Computed values

LuNb$_{3}$H$_{8}$ [Pm$\bar{3}$m]
functional: anisotropic Eliashberg theory in PBEsol
superconducting temperature by anisotropic Eliashberg theory: 0.6 K

ordered Sr$_{0.5}$Ca$_{0.5}$AgP [P$\bar{3}$m1]
functional: r²SCAN+rVV10
formation energy: -0.87 eV/atom